Computed values

formula, symmetry, functional, remark, magnetic moment [μB per atom]
SnY24La7O48, "R-3, #148", HSE06, the magnetic order is undecided, 0.01